Simulation summary

Compound & Case & Theory & Remark & Result \\
\hline
OH-terminated m-ZrO$_2$(-111) (4.5 bridging OH nm⁻²) & C atom (bonded to 2 H and 2 C; one of 2 alike) of intact adsorbed BuNH2, θ = 0.75 nm⁻² & PBEsol ΔSCF on r²SCAN+rVV10 geometries & not checked against measurements; a bond of the surface opens & core-level C 1s binding-energy shift (relative to C bonded to 2 H and 2 C in gaseous BuNH2, a mean over 2 such atoms) -0.85 eV \\
bare W(110) & C atom (in C10H10Hf; bonded to H, 2 C and Hf, and to W of the surface) of reacted HfCp2Me2 (split into C10H10Hf (on W) and 2 × CH3 (on W)), coverage 0.88 per nm² & RPBE ΔSCF on r²SCAN+rVV10 geometries & not checked against measurements; other products may be lower & core-level C 1s binding-energy shift (relative to C bonded to H, 2 C and Hf in gaseous HfCp2Me2, after adding the adsorbate-free surface's work function) -0.74 eV \\
pristine GaAs(110) & C atom (bonded to 3 H and Ga; C-Ga 2.01 Å; one of 2 alike) of intact adsorbed GaMe3, θ = 0.74 nm⁻² & r²SCAN ΔSCF on r²SCAN+rVV10 geometries & not checked against measurements; at best metastable, as a reacted form is lower & core-level C 1s binding-energy shift (relative to C bonded to 3 H and Ga in gaseous GaMe3) -1.45 eV; initial-state part of the C 1s shift (relative to C bonded to 3 H and Ga in gaseous GaMe3) 0.63 eV; final-state (screening) part of the C 1s shift (relative to C bonded to 3 H and Ga in gaseous GaMe3) -2.08 eV \\
amorphous Si2N2O with 1.7 NH2, 3.4 OH and 3.4 NH per nm² & C atom (bonded to O and 2 C, and to N of the surface) of intact adsorbed hexafluoroacetylacetone (enol), coverage 0.85 per nm² & PBEsol ΔSCF on r²SCAN+rVV10 geometries & not checked against measurements; one small patch, and a learned potential made the glass; the surface is metastable, as it has a lower form; at best metastable, as a reacted form is lower & core-level C 1s binding-energy shift (relative to C bonded to O and 2 C in gaseous Hhfac, 1.31, 1.36 and 1.52 Å from its heavy neighbours) -0.84 eV \\